Calculated properties

| Crystal | Symmetry | Case | Functional | Net magnetic moment [μB/atom] |
|---|---|---|---|---|
| NbCo6Al5(010) | Cmmm | 12.2 Å film | HSE06 | 0.4 |